Calculated properties

M'-LuTaO4 (P2/c) / r2SCAN / polaronic hole mass: 7.7 m0
CuGa5Te8 (C2) / r²SCAN+rVV10 and r²SCAN / polaronic hole mass: 0.40 m0